First-principles data

ReK<sub>2</sub>RbO<sub>4</sub> [No. 82] by GW (G0W0@r²SCAN) -> calculated bandgap 4.8 eV
InAg<sub>2</sub>Ba<sub>2</sub> [No. 71] by HSE06 -> calculated bandgap 0.0 eV
BiAlNaH [No. 186] by PBEsol -> calculated bandgap 0.8 eV
CdSr<sub>2</sub>Sb<sub>2</sub> [No. 36], +0.5% uniaxial strain along [001] by revM11 -> calculated bandgap 5.1 eV
Zn<sub>3</sub>MgSe<sub>2</sub>Te<sub>2</sub> [No. 156], at 8 GPa by r²SCAN0 -> calculated bandgap 3.0 eV
Ca<sub>2</sub>RbCsP<sub>2</sub> [No. 99] by HSE06 -> calculated bandgap 2.2 eV
NiCoZrHf [No. 38], +1% biaxial strain in the (001) plane by r²SCAN -> calculated bandgap 0.0 eV
TaV2C2 [R-3m] by PBEsol -> calculated bandgap 0.0 eV
hexagonal CsKPdGe₂ [P6̄m2], -1% equibiaxial strain in (101̄0) by r²SCAN -> calculated bandgap 0.5 eV
Ag<sub>2</sub>Ba<sub>2</sub>Se<sub>3</sub> [No. 12] by HISS+SOC -> calculated bandgap 2.3 eV
Ca3SSe2 [P-3m1], on the lattice of Sr3SSe2 by HSE06 -> calculated bandgap 3.4 eV
HgCd<sub>2</sub>BeSe<sub>4</sub> [No. 25] by GLLB-SC -> calculated bandgap 1.2 eV
BaAgAuSe2 [Cmme] by HSE06 -> calculated bandgap 1.5 eV
CdAlAsSe [R3m], on the lattice of ZnAlAsSe by GW (G0W0@HSE06) -> calculated bandgap 3.1 eV
sinoite (Si<sub>2</sub>N<sub>2</sub>O), +1.12% shear strain between [001] and [100] by PBEsol -> calculated bandgap 4.9 eV
MgPt2In [I4/mmm], +3% biaxial strain in the (001) plane, other dimensions held by LAK -> calculated bandgap 0.0 eV
AlY<sub>2</sub>Si<sub>2</sub> [No. 71], -1% biaxial strain in the (001) plane by MS2 -> calculated bandgap 0.0 eV
GaLa<sub>4</sub>PS<sub>2</sub> [No. 10], on the lattice of Y4GaPS2 by r²SCAN -> calculated bandgap 0.0 eV
Ta<sub>2</sub>Se<sub>5</sub> [No. 15] by HLE16 -> calculated bandgap 0.2 eV
CuKO [No. 139], -1.5% biaxial strain in the (001) plane by HSE06 -> calculated bandgap 2.9 eV
Pt<sub>3</sub>Re [No. 139] by HSE06 -> calculated bandgap 0.0 eV
AlIn<sub>2</sub>Ir<sub>2</sub> [No. 12] by HSE12s+SOC -> calculated bandgap 0.0 eV
In<sub>3</sub>Lu<sub>6</sub>PN<sub>2</sub> [No. 12] by HSE06 -> calculated bandgap 0.0 eV
LiAgP2 [C2/m] by LDA -> calculated bandgap 0.0 eV